Computed values

According to PBEsol, KRbMg3GeP4 (space group P2) (+2.4% uniaxial strain along [001]) (remark: without LO-TO splitting) has a top zone-centre optical mode of 374 cm⁻¹.
At the sX-LDA level, CsHI₂ (space group I4/mcm, No. 140) (remark: without LO-TO splitting) shows a top zone-centre optical mode of 724 cm⁻¹.
According to LDA, TiN (titanium nitride) (space group P6̄m2, No. 187) (lattice fixed to that of MoN) (remark: without LO-TO splitting) has a top zone-centre optical mode of 452 cm⁻¹.
At the r2SCAN level, CsRbSe (space group P4₂/mmc, No. 131) (remark: without LO-TO splitting) shows a top zone-centre optical mode of 107 cm⁻¹.
According to r2SCAN, PtPdCd (space group C2/m, No. 12) (lattice fixed to that of PtPdIn) (remark: without LO-TO splitting) has a top zone-centre optical mode of 181 cm⁻¹.
At the HSE03 level, Mo₂Al (space group P3̄m1, No. 164) (remark: without LO-TO splitting) shows a top zone-centre optical mode of 312 cm⁻¹.
At the r2SCAN level, SnSi₆C (space group Pm, No. 6) (-0.75% biaxial strain parallel to (100)) (remark: without LO-TO splitting) shows a top zone-centre optical mode of 736 cm⁻¹.
At the PBEsol level, TaMoGa (space group I4mm, No. 107) (remark: without LO-TO splitting) shows a top zone-centre optical mode of 228 cm⁻¹.
At the optB88-vdW level, Ge3O4 (space group P21/c) (remark: without LO-TO splitting) shows a top zone-centre optical mode of 728 cm⁻¹.
According to r2SCAN, CdZnGeSe4 (space group I-4) (-2.4% uniaxial strain along [100]) (remark: without LO-TO splitting) has a top zone-centre optical mode of 282 cm⁻¹.
At the PBEsol level, ZrTiNb₄Mo₆ (space group C2/m, No. 12) (remark: without LO-TO splitting) shows a top zone-centre optical mode of 257 cm⁻¹.
According to PBEsol, CoPdNi₂ (space group R3m, No. 160) (+1.2% biaxial strain parallel to (0001)) (remark: without LO-TO splitting) has a top zone-centre optical mode of 307 cm⁻¹.